First-principles data

crystal	case	method	remark	A_iso(¹H) [MHz]	¹H HFCC (smallest-magnitude principal component) [MHz]	intermediate-magnitude principal value of the ¹H hyperfine tensor [MHz]	¹H A-tensor principal value (largest by absolute value) [MHz]
amorphous InGaZnO4 (cooled at 3 K/ps)	H atom (neighbours Zn at 1.69 Å (which has 4 O), Ga at 2.10 Å (4 O); nearest O at 2.20 and 2.25 Å) with the most spin in its sphere at interstitial H (charge 0; as H on metal; nearest metals Zn at 1.7 Å, Ga at 2.1 Å, Zn at 2.8 Å, Ga at 3.2 Å and In at 3.4 Å)	HSE06 on r2SCAN geometries	a learned potential made the glass; this form is never the stable one in HSE06	965	962	966	969